Computed values

crystal, space group, system, method, remark, surface energy [J/m^2]
delta-Al3Pd2, -, "(11-20) facet, t_film = 6.3 Å", LDA, doubtful: it includes the strain energy of another functional's geometry, 1.60
MgSrBa2, "P4mm, No. 99", "(110) facet, t_film = 6.0 Å", GGA-PBEsol, -, 0.39